Simulation summary

Within r2SCAN+rVV10, one NH3 molecule on free-standing monolayer h-BN with a ten-atom hole (two fused rings) whose 8 rim atoms each carry one H (at the top of the barrier to passing through, sides of the relaxed defect inequivalent, one called upper) (remark: a lower path may be missing) is found to have a calculated gap between the filled and empty levels at Γ (in a periodic sheet of 94 atoms) of 4.74 eV.